| Crystal | Case | Theory | Remark | Harmonic normal-mode frequency [cm-1] |
|---|---|---|---|---|
| OH-terminated α-cristobalite SiO2(101) with 4.9 single Si-OH groups per nm² | band of the O-H stretch of hydrogen-bonded OH bonded to Si (the lower in wavenumber of 2 such; one mode per cell) at the reacting site after the step O-Ru(EtCp)* + N2H4 → O-Ru(NHNH2)* + EtCpH (earlier: Ru(EtCp)(dmpd) binds at O-H and loses dmpd as Hdmpd; dmpd = 2,4-dimethylpentadienyl), 1.6 nm² per periodic cell | rev-vdW-DF2 | such values missed their lab check in r2SCAN+rVV10; the product may have lower forms | 2483 |